Relaxed structures from a DFT study of these cases:
- a 2-atom Co cluster on bare IrO2(110)
- a single Co adatom on bare IrO2(110)
- a 3-atom Co cluster on bare IrO2(110)
- a 4-atom Co cluster on bare IrO2(110)
- a 5-atom Co cluster on bare IrO2(110)
- a 6-atom Co cluster on bare IrO2(110)

They can include metastable forms and reference structures, such as a clean host or a free molecule. Learned potentials proposed many of the starting structures, and made any amorphous part.

A slab (Co6Ir36O72, net moment 11.5 μB), relaxed in r2SCAN+rVV10 with the first 36 atoms held:
114
Lattice="11.395 0 0 -4.3741 10.5221 0 0 0 27.2" pbc="T T F"
O 0 0 2
O 8.767 1.754 2
O 6.139 3.507 2
O 3.51 5.261 2
O 0.882 7.015 2
O -1.746 8.768 2
O 2.398 0.748 3.21
Ir 4.383 0.877 3.21
Ir 10.081 0.877 3.21
O 6.369 1.006 3.21
O -0.23 2.501 3.21
Ir 1.755 2.63 3.21
Ir 7.453 2.63 3.21
O 3.741 2.76 3.21
O 8.536 4.255 3.21
Ir -0.873 4.384 3.21
Ir 4.824 4.384 3.21
O 1.112 4.514 3.21
O 5.908 6.008 3.21
Ir 2.196 6.138 3.21
Ir 7.894 6.138 3.21
O -1.516 6.267 3.21
O 3.28 7.762 3.21
Ir -0.432 7.892 3.21
Ir 5.266 7.892 3.21
O 7.251 8.021 3.21
O 0.652 9.516 3.21
Ir -3.06 9.645 3.21
Ir 2.638 9.645 3.21
O 4.623 9.775 3.21
O 0 0 4.419
O 8.767 1.754 4.419
O 6.139 3.507 4.419
O 3.51 5.261 4.419
O 0.882 7.015 4.419
O -1.746 8.768 4.419
O 4.332 0.744 5.113
O 1.695 2.541 5.11
O -0.987 4.267 5.114
O 7.778 6.021 5.129
O 5.146 7.711 5.136
O 2.577 9.497 5.129
O 6.758 1.581 6.315
Ir 3.057 1.704 6.303
O 4.128 3.334 6.306
Ir 0.397 3.473 6.305
O 1.489 5.092 6.298
Ir 9.164 5.226 6.332
O -1.135 6.841 6.303
O 7.634 8.597 6.308
O 5.011 10.35 6.317
Ir 1.313 10.476 6.331
O 1.964 0.084 6.37
Ir 8.736 1.713 6.378
O -0.674 1.841 6.383
Ir 6.112 3.464 6.382
O 8.089 3.6 6.417
Ir 3.482 5.222 6.368
O 5.467 5.349 6.441
Ir 0.852 6.975 6.368
Ir 6.542 6.978 6.364
O 2.839 7.104 6.433
Ir -1.771 8.723 6.364
Ir 3.934 8.722 6.364
O 0.221 8.856 6.405
Ir 6.993 10.477 6.359
O 4.412 0.869 7.514
O 1.747 2.615 7.462
O -0.912 4.377 7.516
O 7.941 6.223 7.581
O 5.314 7.964 7.611
O 2.7 9.725 7.58
O 3.49 5.228 8.322
O 0.817 6.94 8.328
O -1.804 8.652 8.324
O 6.918 10.37 8.313
O 8.682 1.663 8.358
O 6.099 3.417 8.36
O 2.339 0.635 9.29
O -0.314 2.421 9.42
Ir 1.689 2.523 9.399
O 1.043 4.418 9.353
Ir 4.341 0.73 9.516
Ir 10.013 0.773 9.548
O 3.689 2.637 9.45
Ir -0.964 4.328 9.523
Ir 2.126 6.033 9.533
Ir 7.792 6.052 9.509
Ir -3.122 9.55 9.526
Ir 2.6 9.524 9.508
Ir 7.384 2.53 9.632
O 8.428 4.19 9.637
Ir 4.756 4.287 9.554
O -1.623 6.199 9.624
Ir -0.498 7.79 9.57
Ir 5.197 7.788 9.552
O 0.631 9.38 9.585
O 6.337 0.874 9.667
O 5.827 5.911 9.681
O 3.217 7.653 9.67
O 7.184 7.932 9.698
O 4.571 9.675 9.702
O 0.089 0.089 10.808
O 8.899 1.821 10.841
O 5.873 3.239 10.844
O 3.287 4.974 10.819
O 0.724 6.732 10.839
O -1.72 8.853 10.831
Co 4.122 2.255 11.478
Co -0.772 2.806 11.479
Co 1.317 1.397 11.56
Co 2.024 3.67 11.551
Co 0.02 5.123 11.622
Co -1.046 10.468 11.609

A slab (Co6Ir36O72, net moment 12.6 μB), relaxed in r2SCAN+rVV10 with the first 36 atoms held:
114
Lattice="11.395 0 0 -4.3741 10.5221 0 0 0 27.2" pbc="T T F"
O 0 0 2
O 8.767 1.754 2
O 6.139 3.507 2
O 3.51 5.261 2
O 0.882 7.015 2
O -1.746 8.768 2
O 2.398 0.748 3.21
Ir 4.383 0.877 3.21
Ir 10.081 0.877 3.21
O 6.369 1.006 3.21
O -0.23 2.501 3.21
Ir 1.755 2.63 3.21
Ir 7.453 2.63 3.21
O 3.741 2.76 3.21
O 8.536 4.255 3.21
Ir -0.873 4.384 3.21
Ir 4.824 4.384 3.21
O 1.112 4.514 3.21
O 5.908 6.008 3.21
Ir 2.196 6.138 3.21
Ir 7.894 6.138 3.21
O -1.516 6.267 3.21
O 3.28 7.762 3.21
Ir -0.432 7.892 3.21
Ir 5.266 7.892 3.21
O 7.251 8.021 3.21
O 0.652 9.516 3.21
Ir -3.06 9.645 3.21
Ir 2.638 9.645 3.21
O 4.623 9.775 3.21
O 0 0 4.419
O 8.767 1.754 4.419
O 6.139 3.507 4.419
O 3.51 5.261 4.419
O 0.882 7.015 4.419
O -1.746 8.768 4.419
O 4.446 1.025 5.126
O 1.874 2.812 5.133
O -0.761 4.502 5.128
O 7.998 6.251 5.115
O 5.327 7.98 5.114
O 2.697 9.776 5.114
Ir 5.711 0.045 6.326
O 2.01 0.17 6.31
O -0.615 1.923 6.306
O 8.154 3.678 6.304
Ir -2.149 5.294 6.331
O 5.53 5.43 6.305
Ir 6.62 7.05 6.314
O 2.893 7.186 6.309
Ir 3.967 8.814 6.312
O 0.265 8.939 6.309
Ir 0.028 0.043 6.359
O 6.8 1.665 6.406
Ir 3.086 1.799 6.358
Ir 8.791 1.796 6.366
O 4.181 3.417 6.431
Ir 0.476 3.542 6.36
Ir 6.169 3.546 6.37
O 1.551 5.171 6.439
Ir 3.537 5.298 6.369
O -1.07 6.919 6.415
Ir 0.908 7.056 6.38
O 7.695 8.679 6.385
Ir -1.714 8.806 6.373
O 5.058 10.435 6.38
O 7.925 6.138 7.52
O 5.274 7.906 7.488
O 2.615 9.66 7.514
O 4.318 0.792 7.57
O 1.702 2.551 7.603
O -0.924 4.296 7.577
O 0.102 0.151 8.31
O 8.825 1.867 8.33
O 6.205 3.582 8.333
O 3.536 5.294 8.321
O -1.66 8.855 8.349
O 0.926 7.104 8.356
Ir 5.341 8 9.439
O 7.35 8.106 9.423
O 4.679 9.892 9.402
Ir 4.417 1 9.496
Ir 10.154 0.989 9.532
Ir 1.824 2.736 9.543
Ir -0.769 4.472 9.505
Ir 4.887 4.473 9.541
O 5.985 6.1 9.474
Ir 2.265 6.226 9.55
Ir 8.006 6.203 9.521
O 3.332 7.882 9.466
Ir -2.983 9.756 9.537
Ir 2.658 9.789 9.508
O 6.381 1.143 9.587
Ir 7.518 2.728 9.579
O 8.647 4.322 9.635
O -1.399 6.335 9.626
Ir -0.365 7.994 9.622
O 0.674 9.647 9.648
O 2.451 0.851 9.681
O -0.157 2.599 9.688
O 3.798 2.864 9.658
O 1.194 4.608 9.676
O 8.756 1.674 10.835
O 6.271 3.756 10.842
O 3.712 5.533 10.827
O -1.861 8.728 10.848
O 6.972 10.454 10.809
O 1.135 7.271 10.86
Co 2.769 8.222 11.448
Co 7.904 7.714 11.498
Co 3.764 10.502 11.526
Co 6.97 5.409 11.552
Co 4.949 6.847 11.579
Co 5.849 9.104 11.586

A slab (Co6Ir36O72, net moment 12.7 μB), relaxed in r2SCAN+rVV10 with the first 36 atoms held:
114
Lattice="11.395 0 0 -4.3741 10.5221 0 0 0 27.2" pbc="T T F"
O 0 0 2
O 8.767 1.754 2
O 6.139 3.507 2
O 3.51 5.261 2
O 0.882 7.015 2
O -1.746 8.768 2
O 2.398 0.748 3.21
Ir 4.383 0.877 3.21
Ir 10.081 0.877 3.21
O 6.369 1.006 3.21
O -0.23 2.501 3.21
Ir 1.755 2.63 3.21
Ir 7.453 2.63 3.21
O 3.741 2.76 3.21
O 8.536 4.255 3.21
Ir -0.873 4.384 3.21
Ir 4.824 4.384 3.21
O 1.112 4.514 3.21
O 5.908 6.008 3.21
Ir 2.196 6.138 3.21
Ir 7.894 6.138 3.21
O -1.516 6.267 3.21
O 3.28 7.762 3.21
Ir -0.432 7.892 3.21
Ir 5.266 7.892 3.21
O 7.251 8.021 3.21
O 0.652 9.516 3.21
Ir -3.06 9.645 3.21
Ir 2.638 9.645 3.21
O 4.623 9.775 3.21
O 0 0 4.419
O 8.767 1.754 4.419
O 6.139 3.507 4.419
O 3.51 5.261 4.419
O 0.882 7.015 4.419
O -1.746 8.768 4.419
O 4.487 1.043 5.131
O 1.862 2.758 5.13
O -0.779 4.488 5.121
O 7.948 6.219 5.119
O 5.321 7.999 5.117
O 2.697 9.773 5.124
Ir 5.713 0.04 6.349
O 2.012 0.163 6.309
O -0.616 1.918 6.307
Ir 0.469 3.539 6.344
O 8.153 3.67 6.305
Ir -2.156 5.289 6.324
O 5.517 5.427 6.317
Ir 6.596 7.05 6.325
O 2.894 7.179 6.311
Ir 3.97 8.806 6.329
O 0.263 8.932 6.31
Ir 0.027 0.037 6.369
O 6.806 1.658 6.42
Ir 3.095 1.786 6.359
Ir 8.794 1.787 6.363
O 4.178 3.411 6.433
Ir 6.165 3.541 6.372
O 1.55 5.162 6.413
Ir 3.533 5.294 6.375
O -1.075 6.914 6.386
Ir 0.911 7.048 6.368
O 7.686 8.673 6.387
Ir -1.719 8.802 6.359
O 5.057 10.426 6.396
O -0.901 4.327 7.54
O 7.898 6.142 7.513
O 5.252 7.901 7.527
O 4.33 0.792 7.589
O 1.699 2.544 7.588
O 2.576 9.561 7.56
O 0.068 0.117 8.333
O 8.83 1.823 8.319
O 6.194 3.562 8.33
O 3.553 5.326 8.34
O 0.963 7.101 8.333
O -1.655 8.897 8.312
O -1.431 6.341 9.403
Ir 4.441 0.975 9.515
Ir 1.833 2.704 9.517
Ir 4.882 4.447 9.54
O 5.944 6.104 9.538
Ir 7.955 6.212 9.488
Ir -0.353 8.005 9.53
Ir 5.287 8 9.524
O 7.3 8.114 9.465
Ir -2.991 9.749 9.53
Ir 2.675 9.754 9.476
O 4.643 9.881 9.537
Ir 10.117 0.964 9.572
O 6.421 1.104 9.584
Ir 7.543 2.701 9.554
O 3.805 2.837 9.636
O 8.626 4.316 9.556
Ir -0.779 4.425 9.559
O 1.214 4.571 9.624
Ir 2.262 6.221 9.584
O 3.303 7.874 9.634
O 2.465 0.832 9.684
O -0.156 2.571 9.713
O 0.708 9.618 9.673
O 8.814 1.828 10.746
O 6.318 3.738 10.825
O 3.676 5.43 10.843
O 0.874 7.042 10.84
O -1.771 8.728 10.805
O 7.017 10.462 10.82
Co -0.669 6.069 11.347
Co 5.103 6.52 11.524
Co 7.31 5.148 11.632
Co -2.759 7.321 11.596
Co 6.45 8.808 11.55
Co 6.887 6.938 12.893

A slab (Co6Ir36O72, net moment 14.5 μB), relaxed in r2SCAN+rVV10 with the first 36 atoms held:
114
Lattice="11.395 0 0 -4.3741 10.5221 0 0 0 27.2" pbc="T T F"
O 0 0 2
O 8.767 1.754 2
O 6.139 3.507 2
O 3.51 5.261 2
O 0.882 7.015 2
O -1.746 8.768 2
O 2.398 0.748 3.21
Ir 4.383 0.877 3.21
Ir 10.081 0.877 3.21
O 6.369 1.006 3.21
O -0.23 2.501 3.21
Ir 1.755 2.63 3.21
Ir 7.453 2.63 3.21
O 3.741 2.76 3.21
O 8.536 4.255 3.21
Ir -0.873 4.384 3.21
Ir 4.824 4.384 3.21
O 1.112 4.514 3.21
O 5.908 6.008 3.21
Ir 2.196 6.138 3.21
Ir 7.894 6.138 3.21
O -1.516 6.267 3.21
O 3.28 7.762 3.21
Ir -0.432 7.892 3.21
Ir 5.266 7.892 3.21
O 7.251 8.021 3.21
O 0.652 9.516 3.21
Ir -3.06 9.645 3.21
Ir 2.638 9.645 3.21
O 4.623 9.775 3.21
O 0 0 4.419
O 8.767 1.754 4.419
O 6.139 3.507 4.419
O 3.51 5.261 4.419
O 0.882 7.015 4.419
O -1.746 8.768 4.419
O 4.295 0.725 5.119
O 1.677 2.513 5.12
O -0.991 4.238 5.12
O 7.768 5.98 5.13
O 5.142 7.696 5.13
O 2.552 9.484 5.124
O 6.745 1.574 6.297
Ir 3.041 1.702 6.329
O 4.121 3.324 6.305
Ir 0.4 3.463 6.324
O 1.489 5.081 6.291
Ir 9.17 5.213 6.341
O -1.14 6.835 6.29
O 7.628 8.59 6.291
Ir 3.924 8.713 6.347
O 5.001 10.342 6.292
Ir 1.294 10.47 6.331
O 1.951 0.078 6.402
Ir 8.728 1.704 6.366
O -0.682 1.836 6.399
Ir 6.106 3.457 6.374
O 8.089 3.59 6.429
Ir 3.476 5.21 6.372
O 5.462 5.34 6.446
Ir 0.845 6.964 6.362
Ir 6.544 6.967 6.356
O 2.833 7.093 6.434
Ir -1.782 8.716 6.367
O 0.208 8.846 6.414
Ir 6.983 10.471 6.358
O 4.39 0.862 7.536
O 1.748 2.624 7.523
O -0.845 4.442 7.534
O 7.95 6.222 7.581
O 5.316 7.972 7.584
O 2.701 9.73 7.557
O 8.662 1.631 8.33
O 6.071 3.401 8.339
O 3.436 5.172 8.331
O 0.796 6.903 8.316
O -1.835 8.618 8.328
O 6.904 10.353 8.308
O -0.35 2.395 9.377
O 2.314 0.621 9.473
Ir 4.329 0.737 9.53
Ir 9.974 0.721 9.526
Ir 1.652 2.522 9.492
Ir -0.99 4.313 9.54
Ir 4.753 4.294 9.541
Ir 7.796 6.029 9.509
Ir 5.184 7.757 9.507
O 0.605 9.377 9.512
Ir -3.155 9.501 9.526
Ir 2.573 9.502 9.469
O 6.32 0.86 9.64
Ir 7.368 2.514 9.581
O 3.669 2.644 9.606
O 8.418 4.163 9.613
O 1.001 4.419 9.557
O 5.829 5.899 9.616
Ir 2.086 6.035 9.551
O 3.204 7.631 9.571
Ir -0.49 7.768 9.565
O -1.609 6.164 9.706
O 7.161 7.897 9.674
O 4.538 9.63 9.676
O 0.818 6.917 10.741
O 8.744 1.682 10.84
O 5.965 3.313 10.844
O 3.351 5.041 10.82
O -1.766 8.785 10.816
O 7.016 10.499 10.802
Co -1.082 2.627 11.297
Co -1.16 10.416 11.546
Co 0.981 1.375 11.595
Co 4.657 2.122 11.556
Co 2.491 3.543 11.59
Co 2.798 1.712 12.879

A slab (Co6Ir36O72, net moment 13.3 μB), relaxed in RPBE with the first 36 atoms held:
114
Lattice="11.395 0 0 -4.3741 10.5221 0 0 0 27.2" pbc="T T F"
O 0 0 2
O 8.767 1.754 2
O 6.139 3.507 2
O 3.51 5.261 2
O 0.882 7.015 2
O -1.746 8.768 2
O 2.398 0.748 3.21
Ir 4.383 0.877 3.21
Ir 10.081 0.877 3.21
O 6.369 1.006 3.21
O -0.23 2.501 3.21
Ir 1.755 2.63 3.21
Ir 7.453 2.63 3.21
O 3.741 2.76 3.21
O 8.536 4.255 3.21
Ir -0.873 4.384 3.21
Ir 4.824 4.384 3.21
O 1.112 4.514 3.21
O 5.908 6.008 3.21
Ir 2.196 6.138 3.21
Ir 7.894 6.138 3.21
O -1.516 6.267 3.21
O 3.28 7.762 3.21
Ir -0.432 7.892 3.21
Ir 5.266 7.892 3.21
O 7.251 8.021 3.21
O 0.652 9.516 3.21
Ir -3.06 9.645 3.21
Ir 2.638 9.645 3.21
O 4.623 9.775 3.21
O 0 0 4.419
O 8.767 1.754 4.419
O 6.139 3.507 4.419
O 3.51 5.261 4.419
O 0.882 7.015 4.419
O -1.746 8.768 4.419
O 4.461 1.047 5.181
O 1.875 2.812 5.189
O -0.743 4.529 5.181
O 8.036 6.3 5.168
O 5.375 8.052 5.168
O 2.726 9.825 5.169
Ir 0.027 0.043 6.428
Ir 5.706 0.047 6.418
O 2.012 0.174 6.384
Ir 3.084 1.801 6.449
Ir 8.791 1.798 6.43
O -0.611 1.929 6.37
Ir 6.167 3.546 6.434
O 8.157 3.683 6.363
Ir -2.143 5.293 6.419
Ir 3.536 5.301 6.435
O 5.531 5.431 6.357
Ir 6.621 7.043 6.396
O 2.893 7.192 6.37
Ir 3.964 8.816 6.398
O 0.264 8.944 6.38
O 6.8 1.665 6.485
O 4.178 3.417 6.509
Ir 0.479 3.544 6.451
O 1.552 5.172 6.52
O -1.07 6.92 6.504
Ir 0.907 7.058 6.454
O 7.693 8.677 6.477
Ir -1.717 8.807 6.45
O 5.057 10.437 6.456
O 7.931 6.124 7.649
O 5.258 7.87 7.605
O 2.591 9.646 7.648
O 4.322 0.813 7.705
O 1.716 2.573 7.739
O -0.903 4.312 7.708
O 0.105 0.153 8.434
O 8.822 1.874 8.445
O 3.521 5.285 8.445
O 6.193 3.567 8.453
O 0.914 7.095 8.498
O -1.664 8.856 8.496
O 4.668 9.869 9.379
O 5.987 6.075 9.562
Ir 5.321 7.979 9.588
O 7.326 8.089 9.616
Ir 4.41 0.983 9.693
Ir 10.128 0.952 9.691
Ir 7.51 2.717 9.748
Ir -0.778 4.451 9.703
Ir 4.88 4.469 9.707
Ir 2.258 6.222 9.739
Ir 7.996 6.184 9.695
O 3.324 7.871 9.658
Ir -3.004 9.739 9.73
Ir 2.678 9.775 9.69
O 6.38 1.128 9.777
Ir 1.811 2.718 9.753
O 8.644 4.307 9.837
O -1.411 6.317 9.848
Ir -0.373 7.981 9.823
O 2.441 0.834 9.925
O -0.175 2.57 9.927
O 3.789 2.858 9.873
O 1.188 4.598 9.897
O 0.673 9.641 9.896
O 8.717 1.619 11.032
O 6.278 3.764 11.037
O 3.728 5.55 11.025
O 6.907 10.409 11.004
O 1.143 7.276 11.081
O -1.902 8.685 11.07
Co 7.756 7.695 11.706
Co 2.807 8.322 11.744
Co 6.796 5.491 11.806
Co 5.613 9.132 11.792
Co 4.909 6.94 11.855
Co 3.689 10.514 11.879

A slab (Co6Ir36O72, net moment 12.8 μB), relaxed in RPBE with the first 36 atoms held:
114
Lattice="11.395 0 0 -4.3741 10.5221 0 0 0 27.2" pbc="T T F"
O 0 0 2
O 8.767 1.754 2
O 6.139 3.507 2
O 3.51 5.261 2
O 0.882 7.015 2
O -1.746 8.768 2
O 2.398 0.748 3.21
Ir 4.383 0.877 3.21
Ir 10.081 0.877 3.21
O 6.369 1.006 3.21
O -0.23 2.501 3.21
Ir 1.755 2.63 3.21
Ir 7.453 2.63 3.21
O 3.741 2.76 3.21
O 8.536 4.255 3.21
Ir -0.873 4.384 3.21
Ir 4.824 4.384 3.21
O 1.112 4.514 3.21
O 5.908 6.008 3.21
Ir 2.196 6.138 3.21
Ir 7.894 6.138 3.21
O -1.516 6.267 3.21
O 3.28 7.762 3.21
Ir -0.432 7.892 3.21
Ir 5.266 7.892 3.21
O 7.251 8.021 3.21
O 0.652 9.516 3.21
Ir -3.06 9.645 3.21
Ir 2.638 9.645 3.21
O 4.623 9.775 3.21
O 0 0 4.419
O 8.767 1.754 4.419
O 6.139 3.507 4.419
O 3.51 5.261 4.419
O 0.882 7.015 4.419
O -1.746 8.768 4.419
O 4.505 1.075 5.187
O 1.884 2.79 5.187
O -0.729 4.56 5.175
O 8.01 6.305 5.175
O 5.383 8.089 5.169
O 2.732 9.832 5.176
Ir 0.033 0.048 6.436
Ir 5.717 0.054 6.437
O 2.021 0.18 6.358
Ir 8.8 1.8 6.431
O -0.607 1.932 6.358
Ir 0.478 3.548 6.434
Ir 6.169 3.556 6.441
O 8.16 3.684 6.354
Ir -2.144 5.294 6.412
Ir 3.54 5.308 6.446
O 5.526 5.443 6.362
Ir 0.918 7.06 6.435
Ir 6.604 7.061 6.408
O 2.902 7.194 6.356
Ir -1.714 8.816 6.424
Ir 3.973 8.819 6.409
O 0.271 8.949 6.36
O 6.81 1.672 6.518
Ir 3.103 1.8 6.45
O 4.183 3.424 6.532
O 1.557 5.172 6.512
O -1.068 6.926 6.485
O 7.694 8.685 6.477
O 5.063 10.438 6.496
O 7.883 6.105 7.642
O 5.233 7.892 7.644
O 4.341 0.817 7.723
O 1.713 2.558 7.721
O -0.888 4.317 7.666
O 2.569 9.565 7.68
O 8.838 1.843 8.447
O -1.64 8.939 8.425
O 0.08 0.143 8.459
O 6.191 3.578 8.46
O 3.566 5.353 8.479
O 0.981 7.121 8.456
O 7.313 8.112 9.462
O -1.417 6.358 9.568
Ir 4.439 0.987 9.715
Ir 1.835 2.711 9.715
Ir 7.551 2.722 9.73
O 8.642 4.333 9.737
Ir -0.767 4.455 9.749
Ir 4.893 4.469 9.731
O 5.963 6.122 9.721
Ir 7.97 6.229 9.651
Ir -0.349 8.02 9.687
Ir 5.313 8.02 9.678
Ir -3.003 9.731 9.7
Ir 2.68 9.771 9.652
O 4.651 9.894 9.709
Ir 10.121 0.974 9.75
O 6.424 1.125 9.787
O 1.223 4.583 9.828
Ir 2.268 6.239 9.771
O 2.457 0.832 9.927
O -0.15 2.586 9.931
O 3.81 2.854 9.868
O 3.315 7.901 9.857
O 0.714 9.633 9.88
O 8.815 1.835 10.954
O 6.346 3.774 11.039
O 0.803 7.009 11.031
O -1.788 8.693 10.989
O 6.975 10.413 11.034
O 3.7 5.491 11.068
Co -0.758 6.027 11.644
Co 5.215 6.551 11.751
Co 6.439 8.741 11.846
Co 7.312 5.213 11.915
Co -2.772 7.285 11.856
Co 6.889 7.004 13.303
